Simulation summary

Sn3InAu4 (No. 25)
functional: PBEsol
remark: without LO-TO splitting
maximum zone-center phonon frequency (no LO-TO splitting): 175 1/cm

Ag2SrBaP2 (No. 164), -3.6% biaxial strain in the (0001) plane, other dimensions held
functional: PBEsol+SOC
remark: without LO-TO splitting
maximum zone-center phonon frequency (no LO-TO splitting): 300 1/cm

SnRh2Y (No. 139)
functional: r²SCAN
remark: doubtful: differences from other cells or methods may come from unequal k-meshes, smearings or other settings; without LO-TO splitting
maximum zone-center phonon frequency (no LO-TO splitting): 211 1/cm

ordered Sn0.25Si0.75O2 (No. 47)
functional: PET-OMat-S (machine-learned potential)
remark: without LO-TO splitting
maximum zone-center phonon frequency (no LO-TO splitting): 912 1/cm